When the (110) surface of TiOF (P4/mmm) is calculated with DFT (r2SCAN), the WF is 2.86 eV.
When ordered MgPbAs1.5P0.5 (C2) is calculated with r2SCAN+rVV10, the compression modulus is 50 GPa.
We ran r2SCAN+rVV10 on InSbSe (Pm) and found that its theoretical Eg (direct) is 1.37 eV.
We ran HSE06+D3 on ordered Hg0.25Cd0.75Te (I-42m) and found that its ΔHf is -0.40 eV atom⁻¹.